SevenNet-0 (machine-learned potential) gives BaSrCo3O5 (No. 38) (remark: doubtful: it relaxed to a cell whose proportions differ from the given one's by over 8%) a volume of 15.0 Å³ per atom.